Compound, Symmetry, Case, Theory, Remark, Maximum zone-center phonon frequency (no LO-TO splitting) [cm⁻¹]
ordered In0.25Ga0.75Sb0.25As0.75, Amm2, at p = 2 GPa, GGA-PBEsol, without LO-TO splitting, 259
Cs2ThBr5I, I4mm, uniaxial [100] strain of -0.8%, GGA-PBEsol, without LO-TO splitting, 190